Simulation summary

(011) orthorhombic CsCuGeSe3 surface (space group Fddd) by r2SCAN => γ_surf 0.1 J/m²
orthorhombic zinc indium tin nitride ZnIn2SnN4 (space group Pmn21) by r²SCAN+rVV10 => magnetic moment per atom 0.0 μ_B/atom
(211) L12 trinickel silicide surface, without spin polarization by r2SCAN => γ_surf 2.5 J/m²
Cd2NiO4 (space group C2/m), (110) surface, no spin by r²SCAN+U (remark: may be polar) => γ_surf 1.2 J/m²